Calculated properties

Q: What does r2SCAN give for the (0001) surface plane of V$_{2}$AlC (vanadium aluminium carbide) (space group #194) (MAX-phase structure, 26.2 Å slab, relaxed in the 1×1 cell, cut between atomic planes 2.15 Å apart, with V outermost on one side and Al on the other, on the side cut with Al outermost, for the V atom 2.15 Å below the outermost atom) (remark: r2SCAN probably overstates the clean faces' magnetism)?
A: The z − z$_{bulk}$ (z along the outward surface normal) is 0.00 Å, the lateral atomic relaxation from the bulk-truncated position is 0.00 Å, the partial charge from Bader analysis is 1.02 e, the closest V-C contact is 2.007 Å and the magnetic moment on the atom is 0.00 Bohr magnetons.

Task: estimate the PBEsol result for the step running along [-12-10] that results from misorientation towards (0001) on the (10-11) surface of Co (cobalt metal) (space group #194) (7-fold coordinated Co atom (cutoff 2.92 Å) on the unreconstructed (10-12) vicinal surface, monolayer-high steps, 5.5 Å wide terraces with closely spaced top two planes, PBEsol minimum-energy edge termination with 7-fold coordinated Co as its least coordinated atom).
Answer: outward relaxation perpendicular to the vicinal surface relative to the bulk-terminated position -0.10 Å, average change from bulk in the lengths of bonds to neighboring atoms -2.0 %, centre of gravity of the occupied d states referenced to the Fermi energy -2.04 eV and magnetic moment on the atom 1.83 Bohr magnetons